According to LAK with a full core hole on r2SCAN geometries, an O atom (neighbours Ga at 1.85 Å (which has 4 O), Zn at 2.06 Å (5 O), In at 2.18 Å (5 O); 1.74 Å from the defect) at an O vacancy (charge +2; the missing O was bonded to 2 In and 2 Zn; nearest metals In at 2.0 Å, Zn at 2.5 Å, In at 2.6 Å, Zn at 3.1 Å and Zn at 3.3 Å) in a-InGaZnO4 (low density, 5.53 g/cc) (1 eV broadening applied, energy calibrant: measured ZnO peak) (remark: such values missed their lab check; a learned potential made the glass; includes a lasting rearrangement of the glass) has an onset of the O K-edge absorption (where the cross-section reaches 0.25 Mb) of 531.50 eV, a centroid of the O K-edge absorption (over 528 to 548 eV) of 538.20 eV, a peak energy of the O K-edge absorption (1st of 3 peaks) of 534.1 eV, a peak energy of the O K-edge absorption (2nd of 3 peaks) of 540.4 eV and a peak energy of the O K-edge absorption (3rd of 3 peaks) of 544.0 eV.